With the study of a defect (r2SCAN+rVV10, against HSE06's band edges), we obtain for Ge_As in In4As3P (space group Pmm2) a mid-gap defect formation energy in the most favourable chemical-potential limit of 0.70 eV.

With r2SCAN meta-GGA, we obtain for a (3 1 -1) slab of Sc2Ti2N3 (space group C2/m) a H adsorption energy (r2SCAN) of -0.99 eV, an OH adsorption energy (r2SCAN) of -2.298 eV and a r²SCAN adsorption energy difference ΔE_H − ΔE_OH of 1.31 eV.

Calculations on NaSc4S5 (space group R-3m) with r2SCAN meta-GGA yield a modulus of rigidity of 49 GPa and a Young's modulus E of 122 GPa.

With r2SCAN meta-GGA, we obtain for V16CSe15 (space group Fmm2) a total magnetic moment per atom of 0.00 μB/atom.

With HSE06 hybrid DFT, we obtain for CuSe3Br (space group Pmna) a hole Fermi surface complexity factor (HSE06) of 1.0, a HSE06 hole effective mass along the lightest direction of 0.77 m_0, a maximum effective mass of holes over all directions with the HSE06 hybrid functional of 1.68 m_0, a HSE06 minimum direct VB1–VB2 splitting near the VBM of 0.09 eV, an assured hole Fermi surface complexity factor (HSE06) of 1.0 and an assured HSE06 hole DOS effective mass of 1.15 m_0.

Calculations on Na3Au2Pb (space group Fmm2) with r2SCAN meta-GGA yield an average volume per atom of 24.2 A^3/atom.

Experimentally, SiO2 (amorphous) has a mean surface energy of 0.26 J/m² (296 K, total surface energy (enthalpy), heat of solution). Calculations on a (1 1 1) slab of alpha-cristobalite SiO2 (space group P4_12_12) with r2SCAN meta-GGA (remark: perhaps lowered by a distortion) yield a surface energy per unit area of 2.07 J m-2.

Calculations on BeO (space group P42/mnm) with derived from r2SCAN, and from the RPA on the lowest face (on RPBE's orbitals, with r2SCAN's relaxation) yield a RPA Griffith toughness of 0.845 MPa √m.

With r2SCAN, against HSE06's band edges, we obtain for Cr_Bi in BiGa2S4 (space group P4/nnc) an acceptor transition level relative to the valence band maximum of 2.16 eV and a distance of the deepest charge transition level from the closer band edge of 1.14 eV.

Calculations on a (1 1 2) slab of NbIr2 (space group I4_1/amd) with r2SCAN meta-GGA yield a surface energy per unit area of 2.80 J m-2.

Calculations on BaZnB2O5 (space group C2) with r2SCAN meta-GGA yield a total magnetic moment per atom of 0.00 μB/atom.

Calculations on a (1 1 1) slab of Lu2IrAg (space group Fm-3m) with r2SCAN+rVV10 yield an electron work function of 3.36 eV.

With r2SCAN meta-GGA, we obtain for a (1 1 -1) slab of ZnRuO4 (space group P2/c) a surface energy per unit area of 0.65 J m-2.

Experiment gives SrTiO3 (cubic, Pm-3m) a density of 5.11 g/cm³. With r2SCAN meta-GGA, we obtain for tetragonal SrTiO3 a theoretical density of 5.11 g/cm^3, a ΔE vs. competing phases of -47 meV per atom and a cohesive energy of the solid of 6.45 eV per atom.

Calculations on RuIn3 (space group P4_2/mnm) with r2SCAN meta-GGA yield a bulk elastic modulus of 94 GPa.

With DFT (PBEsol), we obtain for LiV2N3 (space group Cmcm) a total magnetic moment per atom of 0.00 μB/atom.

With the study of doping limits (r2SCAN+rVV10, against HSE06's band edges), we obtain for In2GeSe (space group I-42d) an n-type dopability limit below the conduction-band minimum (CBM) of -0.689 eV and a p-type Fermi level limit above E_v of 0.37 eV.

Calculations on La2MgVO6 (space group R-3) with r2SCAN meta-GGA yield a theoretical density of 6.28 g/cm^3, a ΔE vs. competing phases of -17 meV per atom and a cohesive energy of the solid of 6.47 eV per atom.

Calculations on CaMgTi2O6 (space group R3) with r2SCAN+U yield a bulk elastic modulus of 158 GPa.

Calculations on La2OSe2 (space group P2_1/c) with r2SCAN meta-GGA yield a ΔH_f of -2.88 eV per atom.

Calculations on Mg8In7SbSe16S4 (space group P3m1) with HSE06+D3 yield a ΔH_f of -0.96 eV per atom.

Calculations on Hf2ReCu (space group Fm-3m) with r2SCAN meta-GGA yield an average volume per atom of 17.1 A^3/atom.

With r2SCAN+rVV10, we obtain for Hg8Zn3NiSe12 (space group P1) an average volume per atom of 26.3 A^3/atom.

With r2SCAN+U, we obtain for Ti3SnO8 (space group Immm) a theoretical band gap of 2.36 eV.

With RPBE, we obtain for the (001) surface of epsilon-Cu3Sn (space group Pmmn) a DFT (RPBE) adsorption energy for S* of -0.744 eV.

Calculations on BaMg3Cd8Te12 (space group P1) with HSEsol yield a ΔH_f of -0.73 eV per atom.

Calculations on Hg3BeSe4 (space group I-42m) with the study of doping limits (r2SCAN, against HSE06's band edges) yield an n-type dopability limit below the conduction-band minimum (CBM) of -0.45 eV and a p-type Fermi level limit above E_v of -0.05 eV.

With r2SCAN meta-GGA, we obtain for Fe4Rh3 (space group R-3m) a ΔH_f of -0.04 eV per atom.

Calculations on TiZn3Ga3 (space group R-3m) with r2SCAN meta-GGA (remark: with most of the surface rearranged) yield an elongation of the Wulff shape of 1, a flatness of the equilibrium crystal habit of 1.18, a dominant facet family's share of the equilibrium crystal shape (ECS) area of 48 %, an average surface energy of the equilibrium crystal shape of 1.16 J m-2, a formation energy of a 5-nanometer particle of -0.062 eV per atom and a sphericity of the equilibrium crystal shape of 0.93.

With RPBE, we obtain for a (0 0 1) slab of Cd2PbAs4 (space group Pnma) (remark: relaxed again to a volume 9% larger than its try's) a DFT (RPBE) adsorption energy for O* of 1.09 eV, an E_ads of CO (RPBE) of -0.03 eV and a DFT-RPBE adsorption energy of atomic oxygen minus that of CO of 1.12 eV.

With r2SCAN+rVV10, we obtain for CsAu2Bi2 (space group C2/m) a ΔH_f of -0.24 eV per atom.

With r2SCAN meta-GGA, we obtain for BiInO4 (space group P2_1/c) a theoretical density of 8.01 g/cm^3, a ΔE vs. competing phases of 23 meV per atom and a cohesive energy of the solid of 3.98 eV per atom.